crystal  case  theory  remark  result
MoH(NH3)Cp2 adsorbed on Mo/N-terminated β-Mo2N(001)  -  rev-vdW-DF2  -  longest intra-adsorbate Mo-C bond length 2.54 Å; longest intra-adsorbate Mo-H bond length 2.15 Å; intra-adsorbate Mo–N bond length 2.31 Å
Mo(CH2CHCH2)Cp(CO)2 adsorbed on Mo(110) precovered with 4.6 H per nm²  A = 1.75 nm²  rev-vdW-DF2  a bond is so stretched that an adsorbate may be little more than its pieces; an adsorbed state may be short-lived  longest intra-adsorbate Mo-C bond length 2.41 Å; longest intra-adsorbate C-O bond length 1.37 Å